DFT results

Crystal; Case; Theory; Remark; Result
polar orthorhombic (Pca21) Hf0.5Zr0.5O2 with La on 6.25% of the cation sites and compensating vacancies on 1.56% of the O sites; (111)-oriented film at -3% biaxial strain, single Hf15Zr15La2O63 special quasirandom structure; r²SCAN+rVV10; not checked against measurements; "mean strain-clamped static permittivity, electronic plus ionic 24.3; out-of-plane static dielectric constant at fixed strain 26.3; one third of the trace of the optical dielectric tensor 4.86; clamped static relative permittivity along a (long axis) 20.3; b-axis static k value at fixed strain 23.7; clamped static relative permittivity along the polar axis c 28.8"
polar orthorhombic (Pca21) ZrO2 with Gd on 6.25% of the cation sites and compensating vacancies on 1.56% of the O sites; (001)-oriented film at -1% biaxial strain, single Zr30Gd2O63 special quasirandom structure; DFT (LDA); not checked against measurements; "mean strain-clamped static permittivity, electronic plus ionic 39.2; out-of-plane static dielectric constant at fixed strain 67.2; one third of the trace of the optical dielectric tensor 5.41; clamped static relative permittivity along a (long axis) 21.1; b-axis static k value at fixed strain 29.2; clamped static relative permittivity along the polar axis c 67.2"
anatase-type TiO2 with Ti-site co-doping by 1 Sc and 1 P per 8 formula units; most stable arrangement identified, unstressed, Cm (No. 8), ideal anatase frame with a ≤ b, mechanically clamped monodomain at 0 K; r²SCAN+rVV10 with PBEsol's Born charges and ε∞; this method missed its lab check; "mean zero-frequency dielectric permittivity ε(0) 29.5; a-axis static dielectric constant 36.9; static dielectric constant along b 32.5; static permittivity ε_c 19.2"
P21/c HfO2 co-doped with 6.25% Y and 6.25% Gd on the cation sublattice, charge-compensated by vacancies on 3.12% of O sites; zero external stress, random alloy modelled by one Hf28Y2Gd2O62 SQS; DFT (LDA); -; "mean strain-clamped static permittivity, electronic plus ionic 17.3; smallest principal static relative permittivity, strain-clamped 14.9; median principal value of the static relative permittivity tensor, constant strain 17.7; highest principal component of the static clamped-strain permittivity 19.3"
Nd-doped rutile TiO2 with 1 Nd replacing Ti and 1 interstitial H per 8 formula units; stress-free P1 phase, most stable arrangement tested, ideal rutile frame with a ≤ b, single-domain state at fixed strain and 0 K; r²SCAN+rVV10 with PBEsol's Born charges and ε∞; "this method missed its lab check; the rutile cell is partly reconstructed; the cell is polar, so this may be a frozen ferroelectric's response; undoped rutile TiO2 comes out much too soft"; "mean zero-frequency dielectric permittivity ε(0) 47.3; a-axis static dielectric constant 40.4; static dielectric constant along b 44.8; static permittivity ε_c 56.6"
monoclinic P21/c ZrO2 co-doped with Y (12.5%) and Ta (12.5%) on the cation sublattice; zero external stress, random alloy modelled by one Zr24Y4Ta4O64 SQS; DFT (LDA); -; "mean strain-clamped static permittivity, electronic plus ionic 20.0; smallest principal static relative permittivity, strain-clamped 16.1; median principal value of the static relative permittivity tensor, constant strain 20.9; highest principal component of the static clamped-strain permittivity 23.0"
tetragonal (P42/nmc) Hf0.5Zr0.5O2 with Sc on 12.5% of the cation sites and Ta on 12.5% of the cation sites; stress-free, one quasi-random Hf12Zr12Sc4Ta4O64 cell; r²SCAN+rVV10; this method missed its lab check; "mean strain-clamped static permittivity, electronic plus ionic 53.6; smallest principal static relative permittivity, strain-clamped 19.8; median principal value of the static relative permittivity tensor, constant strain 53.9; highest principal component of the static clamped-strain permittivity 87.0"
perovskite CaHfO3; (001) film at -3% biaxial strain, space group P21/m, pseudocubic axes a ≤ b, single domain at 0 K and fixed strain; DFT (LDA); not checked against measurements; "mean zero-frequency dielectric permittivity ε(0) 28.3; static dielectric constant perpendicular to the film 32.6; a-axis static dielectric constant 17.8; static dielectric constant along b 34.5; static permittivity ε_c 32.6"
P21/c ZrO2 co-doped with 6.25% Al and 6.25% Y on the cation sublattice, charge-compensated by vacancies on 3.12% of O sites; zero external stress, random alloy modelled by one Zr28Al2Y2O62 SQS; DFT-PBEsol; -; "mean strain-clamped static permittivity, electronic plus ionic 19.9; smallest principal static relative permittivity, strain-clamped 17.1; median principal value of the static relative permittivity tensor, constant strain 20.7; highest principal component of the static clamped-strain permittivity 21.8"
Te-doped monoclinic Hf0.5Zr0.5O2 (P21/c) with 12.5% of cation sites substituted; zero external stress, random alloy modelled by one Hf14Zr14Te4O64 SQS; DFT-PBEsol; -; "mean strain-clamped static permittivity, electronic plus ionic 23.3; smallest principal static relative permittivity, strain-clamped 20.0; median principal value of the static relative permittivity tensor, constant strain 24.0; highest principal component of the static clamped-strain permittivity 25.9"
polar orthorhombic (Pca21) HfO2 with Pr on 6.25% of the cation sites and compensating vacancies on 1.56% of the O sites; zero external stress, random alloy modelled by one Hf30Pr2O63 SQS; DFT (LDA); -; "mean strain-clamped static permittivity, electronic plus ionic 21.8; clamped static relative permittivity along a (long axis) 19.5; b-axis static k value at fixed strain 23.5; clamped static relative permittivity along the polar axis c 22.5"
(P + N)-doped rutile TiO2 (8-f.u. cell, 1 Ti replaced with P, 1 O replaced with N); stress-free P1 phase, most stable arrangement tested, ideal rutile frame with a ≤ b, single-domain state at fixed strain and 0 K; DFT-PBEsol; "the same calculation in r2SCAN+rVV10 missed its lab check; the cell is polar, so this may be a frozen ferroelectric's response; undoped rutile TiO2 comes out much too soft"; "mean zero-frequency dielectric permittivity ε(0) 74.9; a-axis static dielectric constant 56.1; static dielectric constant along b 88.5; static permittivity ε_c 80.0"
Ca-doped m-HfO2 (P21/c), 3.12 cat% Ca, with 1.56% compensating O vacancies; epitaxially strained to the (001) plane of the polar phase at +3% biaxial strain, in its own lowest-energy orientation, single Hf31CaO63 SQS; r²SCAN+rVV10; not checked against measurements; "mean strain-clamped static permittivity, electronic plus ionic 17.5; ε_zz(0) at fixed strain, z along the film normal, long and twofold axes perpendicular to z 19.1; one third of the trace of the optical dielectric tensor 4.50; smallest principal static relative permittivity, strain-clamped 15.0; median principal value of the static relative permittivity tensor, constant strain 18.4; highest principal component of the static clamped-strain permittivity 19.3"
polar orthorhombic (Pca21) Hf0.5Zr0.5O2 with Ca on 3.12% of the cation sites and compensating vacancies on 1.56% of the O sites; (001) film at -3% biaxial strain, one quasi-random Zr16Hf15CaO63 cell; DFT (LDA); not checked against measurements; "mean strain-clamped static permittivity, electronic plus ionic 22.1; out-of-plane static dielectric constant at fixed strain 25.4; one third of the trace of the optical dielectric tensor 5.29; clamped static relative permittivity along a (long axis) 18.6; b-axis static k value at fixed strain 22.2; clamped static relative permittivity along the polar axis c 25.4"
monoclinic (P21/c) Hf0.5Zr0.5O2 with Sc on 12.5% of the cation sites and Nb on 12.5% of the cation sites; stress-free, one quasi-random Hf12Zr12Sc4Nb4O64 cell; r²SCAN+rVV10; -; "mean strain-clamped static permittivity, electronic plus ionic 20.0; smallest principal static relative permittivity, strain-clamped 16.1; median principal value of the static relative permittivity tensor, constant strain 21.1; highest principal component of the static clamped-strain permittivity 22.9"
monoclinic (P21/c) HfO2 with Gd on 3.12% of the cation sites, Sc on 3.12% of the cation sites and compensating vacancies on 1.56% of the O sites; stress-free, one quasi-random Hf30GdScO63 cell; DFT-PBEsol; -; "mean strain-clamped static permittivity, electronic plus ionic 18.1; smallest principal static relative permittivity, strain-clamped 15.1; median principal value of the static relative permittivity tensor, constant strain 18.8; highest principal component of the static clamped-strain permittivity 20.4"
polar orthorhombic (Pca21) Hf0.5Zr0.5O2 with Ge on 6.25% of the cation sites; (001) film at -1% biaxial strain, one quasi-random Hf15Zr15Ge2O64 cell; r²SCAN+rVV10; not checked against measurements; "mean strain-clamped static permittivity, electronic plus ionic 22.9; out-of-plane static dielectric constant at fixed strain 25.7; one third of the trace of the optical dielectric tensor 4.86; clamped static relative permittivity along a (long axis) 18.8; b-axis static k value at fixed strain 24.2; clamped static relative permittivity along the polar axis c 25.7"
HfO2 in the polar orthorhombic Pca2_1 phase; (111)-oriented film, -3% biaxial strain; DFT (LDA); not checked against measurements; "mean strain-clamped static permittivity, electronic plus ionic 20.0; out-of-plane static dielectric constant at fixed strain 21.7; one third of the trace of the optical dielectric tensor 5.19; clamped static relative permittivity along a (long axis) 17.7; b-axis static k value at fixed strain 21.5; clamped static relative permittivity along the polar axis c 20.6"
polar orthorhombic (Pca21) ZrO2 with La on 12.5% of the cation sites and compensating vacancies on 3.12% of the O sites; (001) film at 0% biaxial strain, one quasi-random Zr28La4O62 cell; DFT-r2SCAN; "not checked against measurements; the polar phase is strongly distorted"; "mean strain-clamped static permittivity, electronic plus ionic 30.6; out-of-plane static dielectric constant at fixed strain 36.0; one third of the trace of the optical dielectric tensor 4.91; clamped static relative permittivity along a (long axis) 24.1; b-axis static k value at fixed strain 31.8; clamped static relative permittivity along the polar axis c 36.0"
t-phase ZrO2 (P42/nmc) with 3.12% Co (cation-site basis) and 1.56% compensating O vacancies (O-site basis); zero external stress, random alloy modelled by one Zr31CoO63 SQS; DFT-HSE06; the same calculation in r2SCAN+rVV10 missed its lab check; "mean strain-clamped static permittivity, electronic plus ionic 52.4; smallest principal static relative permittivity, strain-clamped 19.2; median principal value of the static relative permittivity tensor, constant strain 66.5; highest principal component of the static clamped-strain permittivity 71.5"
polar orthorhombic ZrO2 containing Sn on 3.12% of cation sites and uncompensated V_O on 3.12% of O sites; zero external stress, random alloy modelled by one Zr31SnO62 SQS; DFT-PBEsol; not checked against measurements; "mean strain-clamped static permittivity, electronic plus ionic 28.3; one third of the trace of the optical dielectric tensor 5.97; clamped static relative permittivity along a (long axis) 24.7; b-axis static k value at fixed strain 30.4; clamped static relative permittivity along the polar axis c 29.9"
polar orthorhombic (Pca21) HfO2 with Y on 6.25% of the cation sites and compensating vacancies on 1.56% of the O sites; (001) film at 0% biaxial strain, one quasi-random Hf30Y2O63 cell; r²SCAN+rVV10; not checked against measurements; "mean strain-clamped static permittivity, electronic plus ionic 21.0; out-of-plane static dielectric constant at fixed strain 22.0; one third of the trace of the optical dielectric tensor 4.67; clamped static relative permittivity along a (long axis) 18.6; b-axis static k value at fixed strain 22.3; clamped static relative permittivity along the polar axis c 22.0"
tetragonal (P42/nmc) Hf0.5Zr0.5O2 with Ce on 25% of the cation sites; stress-free, one quasi-random Hf12Zr12Ce8O64 cell; r²SCAN+rVV10; "this method missed its lab check; the tetragonal cell is distorted, and is tetragonal only on average"; "mean strain-clamped static permittivity, electronic plus ionic 50.7; smallest principal static relative permittivity, strain-clamped 23.3; median principal value of the static relative permittivity tensor, constant strain 55.1; highest principal component of the static clamped-strain permittivity 73.6"
Ruddlesden-Popper-type Sr2TiO4; single-domain (001) film, -1% epitaxial strain, I4/mmm phase, parent Ruddlesden-Popper axes a ≤ b, T = 0 K, fixed strain; DFT (LDA); the same calculation in r2SCAN+rVV10 missed its lab check; "mean zero-frequency dielectric permittivity ε(0) 40.2; static dielectric constant perpendicular to the film 19.8; a-axis static dielectric constant 50.3; static dielectric constant along b 50.3; static permittivity ε_c 19.8"
polar orthorhombic (Pca21) ZrO2 with Mn on 3.12% of the cation sites and compensating vacancies on 1.56% of the O sites; stress-free, one quasi-random Zr31MnO63 cell; DFT-r2SCAN; -; "mean strain-clamped static permittivity, electronic plus ionic 25.7; clamped static relative permittivity along a (long axis) 21.7; b-axis static k value at fixed strain 27.3; clamped static relative permittivity along the polar axis c 28.1"
Sn-doped tetragonal Hf0.5Zr0.5O2 (P42/nmc) with 6.25% of the cation sites substituted; epitaxially strained to the (111) plane of the polar phase at 0% biaxial strain, in its own lowest-energy orientation, single Hf15Zr15Sn2O64 SQS; r²SCAN+rVV10; this method missed its lab check; "mean strain-clamped static permittivity, electronic plus ionic 68.6; static κ normal to the film at fixed strain, fourfold axis about 55° off the film normal 78.6; smallest principal static relative permittivity, strain-clamped 17.5; median principal value of the static relative permittivity tensor, constant strain 79.0; highest principal component of the static clamped-strain permittivity 109.2"
monoclinic P21/c phase of Hf0.5Zr0.5O2 with 3.12 cat.% Mg, a compensating O-vacancy site fraction of 1.56% and an uncompensated one of 3.12%; zero external stress, random alloy modelled by one Zr16Hf15MgO61 SQS; DFT (LDA); "not checked against measurements; the gap is narrow, which makes responses unsure"; "mean strain-clamped static permittivity, electronic plus ionic 19.1; one third of the trace of the optical dielectric tensor 5.93; smallest principal static relative permittivity, strain-clamped 15.4; median principal value of the static relative permittivity tensor, constant strain 19.4; highest principal component of the static clamped-strain permittivity 22.5"
perovskite SrTiO3 with 4 Ba for Sr in 8 formula units; one quasi-random cell, (001) film at +1% biaxial strain, space group Ama2, pseudocubic axes a ≤ b, single domain at 0 K and fixed strain; DFT (LDA); "the same calculation in r2SCAN+rVV10 missed its lab check; for one orientation of the dopants; the cell is polar, so this may be a frozen ferroelectric's response; omits the quantum motion that keeps real SrTiO3 non-polar"; "mean zero-frequency dielectric permittivity ε(0) 125; static dielectric constant perpendicular to the film 212; a-axis static dielectric constant 80.7; static dielectric constant along b 80.7; static permittivity ε_c 212"
monoclinic P21/c HfO2 co-doped with Ba (6.25%) and Mo (6.25%) on the cation sublattice; zero external stress, random alloy modelled by one Hf28Ba2Mo2O64 SQS; DFT-HSE06; -; "mean strain-clamped static permittivity, electronic plus ionic 22.4; smallest principal static relative permittivity, strain-clamped 17.2; median principal value of the static relative permittivity tensor, constant strain 22.7; highest principal component of the static clamped-strain permittivity 27.5"
tetragonal (P42/nmc) ZrO2 with Si on 6.25% of the cation sites and Sn on 6.25% of the cation sites; stress-free, one quasi-random Zr28Si2Sn2O64 cell; DFT-PBEsol; "the same calculation in r2SCAN+rVV10 missed its lab check; the tetragonal cell is distorted, and is tetragonal only on average; the cell is held, and may deform if free"; "mean strain-clamped static permittivity, electronic plus ionic 41.2; smallest principal static relative permittivity, strain-clamped 19.2; median principal value of the static relative permittivity tensor, constant strain 49.2; highest principal component of the static clamped-strain permittivity 55.1"
Y-doped m-HfO2 (P21/c), 12.5 cat% Y, with 3.12% compensating O vacancies; epitaxially strained to the (001) plane of the polar phase at 0% biaxial strain, in its own lowest-energy orientation, single Hf28Y4O62 SQS; DFT-r2SCAN; not checked against measurements; "mean strain-clamped static permittivity, electronic plus ionic 17.4; clamped out-of-plane static dielectric constant with the long axis normal to the film and the 2-fold axis in-plane 15.4; one third of the trace of the optical dielectric tensor 4.44; smallest principal static relative permittivity, strain-clamped 15.1; median principal value of the static relative permittivity tensor, constant strain 18.4; highest principal component of the static clamped-strain permittivity 18.8"
tetragonal (P42/nmc) Hf0.5Zr0.5O2 with Sr on 6.25% of the cation sites and compensating vacancies on 3.12% of the O sites; clamped to the polar phase's (001) plane at -2% biaxial strain, in its own lowest orientation, one quasi-random Hf15Zr15Sr2O62 cell; DFT-r2SCAN; "the same calculation in r2SCAN+rVV10 missed its lab check; the tetragonal cell is distorted, and is tetragonal only on average"; "mean strain-clamped static permittivity, electronic plus ionic 30.2; static relative permittivity perpendicular to the film (constant strain, fourfold axis normal to the film) 27.4; smallest principal static relative permittivity, strain-clamped 24.3; median principal value of the static relative permittivity tensor, constant strain 29.3; highest principal component of the static clamped-strain permittivity 36.9"